First-principles data

compound	case	method	remark	¹⁷O QCC (C_Q) [MHz]
InGaZnO4 with an amorphous structure	O atom (bonded to 1 In, 2 Ga and 1 Zn; 2.61 Å from the defect) at an O vacancy holding two H (charge 0; as two H on metals; the missing O was bonded to 3 In and 1 Zn; nearest metals Zn at 1.9 Å, In at 2.2 Å, In at 2.2 Å, In at 2.3 Å and Zn at 3.0 Å)	LAK on r2SCAN geometries	such values missed their lab check; a learned potential made the glass	1.28